Compound  System  Method  Remark  Mean absolute ⁷¹Ga quadrupolar coupling constant C_Q over all sites [MHz]  Mean absolute value of C_Q (eQV_zz/h) for ⁷¹Ga in the 23 GaO4 units [MHz]
non-crystalline Ga-Zn oxide of metal composition Ga:Zn = 1:2  24 Ga atoms, pristine structure from quench run 3  LAK on r²SCAN geometries  such values missed their lab check; a learned potential made the glass  14.0  14.4